Task: estimate the r²SCAN result for a neutral As-on-S antisite (site 1 of 2) in Y8As3PS4 (R-3m) (32-atom cell).
Answer: DOS within ~0.4 eV of EF 0.293 states/eV per atom

Task: estimate the r²SCAN result for a neutral Fr vacancy (next to 4 F and 2 H) in Fr5HF4 (I4/m) (30-atom cell, from the pure elements).
Answer: energy of formation 3.06 eV

Task: estimate the PET-MAD-S 1.6 (machine-learned potential) result for Cd2HgLa4Si4Zn (C2).
Answer: E_f -0.61 eV/atom

Task: estimate the GGA-PBEsol result for a film, in (110) orientation, of AuCuPd4 (thickness ~12 Å, Li replacing the outermost Au atoms).
Answer: DOS within ~0.2 eV of EF 1.319 states/eV per atom

Task: estimate the PET-OMAD-S (machine-learned potential) result for the Al5MgSc4 (101) surface (P4/mmm) (d_slab = 9.3 Å).
Answer: surface energy γ 1.44 J m⁻²

Q: What does r²SCAN give for the MgSc2Se (11-20) surface (R-3m) (d_slab = 3.6 Å)?
A: The workfunction is 3.49 eV.

Q: What does DFT-LDA give for Ba5SSe4 (Immm)?
A: The directional harmonic mean hole mass ⟨1/mh*⟩⁻¹ is 0.455 m_e.

Q: What does SOGGA give for Sn on the Cu site (Sn_Cu) (site 2 of 2) in enargite-type Cu3S4Sb (substitution level 1/12)?
A: The DOS within ~0.4 eV of EF is 0.414 states/eV per atom.

Q: What does r²SCAN give for Pd substituting for Ta (site 1 of 2) in SrTa4O11 (P6322) (1 in 8)?
A: The total spin moment ms of the cell is 1 μ_B and the largest local magnetic moment (spin contribution) is 0.260 μ_B.

Q: What does DFT-LDA give for a film, in (110) orientation, of AuBa2P (ca. 8 Å thick, in the ordered crystal's own setting)?
A: The valence band maximum below the vacuum level is 3.20 eV.

Task: estimate the HSE06@PBE result for Al4As3P (Amm2).
Answer: calculated widest band gap in the vicinity of the Fermi level 1.971 eV and calculated E_LUMO − E_HOMO 1.971 eV

Task: estimate the SCAN+rVV10 result for the In2N3Sc (010) surface (Immm) (d_slab = 9.3 Å) (remark: doubtful: it includes the strain energy of another functional's geometry).
Answer: surface energy γ 1.18 J m⁻²

Q: What does HSE give for a neutral Ir antisite on the Pt site (Ir_Pt) (site 2 of 3) in Ge4IrPt3 (Pm) (32 atoms per supercell, pure elements as reference) (remark: doubtful: it includes the strain energy of another functional's geometry)?
A: The energy of formation is 0.10 eV.

Q: What does BEEF-vdW give for a neutral Al monovacancy (V_Al) (site 1 of 3) in AlN2Sc (P4mm) (48 atoms per supercell, pure elements as reference) (remark: doubtful: it includes the strain energy of another functional's geometry)?
A: The energy of formation is 6.23 eV.

Q: What does HSE give for the Cd2S2TeZn (010) surface (Imm2) (d_slab = 8.4 Å)?
A: The calculated band-gap energy is 1.75 eV.

Task: estimate the PET-OMAD-S (machine-learned potential) result for Ga6NP4As (R3).
Answer: mean atomic volume 18.7 Å3/atom